Calculated properties

Q: What does r²SCAN+rVV10 give for the reaction Si-O + H2S → Si-SH + H-O of one molecule with one Si-O bond in FSG (SiOF) with 7 at.% F (modeled as Si36F8O68) (transition state of the reaction at one 1.63 Å bond chosen for a low-energy saddle point, where the Si under attack has 4 O neighbours and the leaving O has 2 Si, its other bond lying at 132° to this one) (remark: the glass is a bond-switching model; the highest of 2 saddles)?
A: The Bader charge of the attacked Si is 3.10 e, the Bader charge of the leaving O is -1.49 e, the Bader charge of the molecule's S is -0.60 e and the Bader charge of the transferred H is 0.69 e.

Task: estimate the r²SCAN+rVV10 result for the reaction Si-H + H2 → Si-H + H2 of one molecule with one Si-H bond in Si-rich a-SiN:H with 13 at.% H (Si52N56H16 model) (at one 1.49 Å bond picked for a low transition state, with the attacked Si bonded to 1 H, 2 N and 1 Si, and the leaving H to 1 Si, with the molecule beside it, before it reacts) (remark: the glass is a bond-switching model).
Answer: Bader charge of the attacked Si 2.37 e, Bader charge of the leaving H -0.65 e, Bader charge of the molecule's attacking H 0.01 e and Bader charge of the transferred H -0.02 e